At the BEEF-vdW level, AgCu2GaS4 in Pmn21 shows a DOS within ~0.4 eV of EF of 0.675 states/eV per atom.

At the HSE06 level, tetragonal RuV8 in I4/mmm shows a DOS within ~0.4 eV of EF of 0.931 states/eV per atom.

At the PBEsol level, As substituting for Fe in L12 FePd3 in Pm-3m (1 in 8) shows a DOS within ~0.4 eV of EF of 0.998 states/eV per atom, a spin polarization near EF of -46.20 %, a net spin magnetic moment per cell of 29.79 Bohr magnetons and a highest spin moment of any atom of 3.322 Bohr magnetons.

According to HISS, La2Ir3AgSb4 in C222 has a DOS within ~0.4 eV of EF of 0.327 states/eV per atom.

At the PBEsol level, orthorhombic CoFe2Ga4Hf2Ir4Ni3 in Fmm2 shows a DOS within ~0.4 eV of EF of 0.614 states/eV per atom, a spin polarization near EF of -42.74 %, a highest spin moment of any atom of 2.511 Bohr magnetons and a HfFeIr2Co2Ga2–HfFeIr2Ni2Ga2 mixing energy (P-4m2 endmembers as reference) of -1.951 meV per atom.

According to PBEsol, N_C (next to 3 Hf and 1 Ta) in trigonal C4HfSi2Ta in P3m1 (25% N) has a DOS within ~0.4 eV of EF of 0.256 states/eV per atom.

At the PBEsol level, Mo_Hf (next to 6 N) in trigonal CHfNNb in P3m1 (12.5% Mo) shows a DOS within ~0.4 eV of EF of 0.347 states/eV per atom.

At the HSE12s level, hexagonal Ca2HfIr3 in P63/mmc shows a DOS within ~0.4 eV of EF of 0.491 states/eV per atom.